Calculations on AgPI3 [P-1, No. 2] with r²SCAN+rVV10 yield an Ag 4d electron count per atom (filled states) of 9.9, an occupied Ag 4d band centre relative to the VBM of -3.20 eV, a P 3p electron count per atom (filled states) of 3.0, an I 5p electron count per atom (filled states) of 5.2 and an occupied I 5p band centre relative to the VBM of -2.31 eV.